Computed values

When Tl₃LiS₂ (C2/m, #12) is calculated with r2SCAN+rVV10, the average atomic basin volume of lithium from Bader analysis is 3.7 Å3, the average atomic basin volume of thallium from Bader analysis is 31.6 Å3 and the average atomic basin volume of sulfur from Bader analysis is 30.4 Å3.
When Sn₆InMg₅ (Immm, #71) is calculated with r²SCAN, the principal EFG component Vzz at the In site is -2.04 ×10²¹ V/m², the asymmetry parameter η of the In EFG tensor is 0.97, the size of the In NMR quadrupolar coupling CQ is 38.0 MHz and the highest In NQR frequency is 5.83 MHz.
When AlZnPdTi (F4̄3m, #216) is calculated with r²SCAN, the 3d orbital population per Ti atom (occupied states) is 3.0, the band center ε_3d − EF of occupied Ti states is -2.31 eV, the 4d orbital population per Pd atom (occupied states) is 9.3, the band center ε_4d − EF of occupied Pd states is -4.36 eV, the 3d orbital population per Zn atom (occupied states) is 9.9 and the band center ε_3d − EF of occupied Zn states is -8.18 eV.
When Hf₂Sc₃MgN₆ (C2/m, #12) is calculated with r²SCAN, the 3d-projected local density of states at the Fermi level per eV per scandium atom is 0.24, the 5d-projected local density of states at the Fermi level per eV per hafnium atom is 0.26 and the 2p-projected local density of states at the Fermi level per eV per nitrogen atom is 0.041.